Calculated properties

| Compound | System | Theory | Remark | Stable charge state q for any EF in the a-InGaZnO4 gap [e] |
|---|---|---|---|---|
| Ge replacing Si, with added H, close to the interface of the a-SiO2/a-InGaZnO4 heterostructure, model no. 2 | 2.5 Å into the amorphous SiO2 from interface 1 | HISS | one site in one model; shallow levels aren't counted | 1 |
| Ga_Al near the a-Al2O3/a-InGaZnO4 interface | 0.5 Å into the amorphous Al2O3 from interface 1, at a site bonded to 4 O | TASK | one site in one model; shallow levels aren't counted | 0.00 |